Computed values

Sn2SSe [Pmn21] was studied in rVV10, where its min. optical phonon freq. at Γ (imag. as negative) equals 31.93 cm-1.
intermetallic SrAu5 [No. 191] was studied in r2SCAN meta-GGA, where its min. optical phonon freq. at Γ (imag. as negative) equals 40.86 cm-1.